DFT results

Compound	Symmetry	Theory	Magnetic moment [μB/atom]
cubic SrMgNiH4	P213	r2SCAN+rVV10	0.00
orthorhombic ordered Na0.25Li0.75I	Pca21	r²SCAN	0.00
tetragonal BaCdIn2Pb	I4mm	r²SCAN	0.00
tetragonal RbI2F	P4/mmm	r2SCAN+rVV10	0.00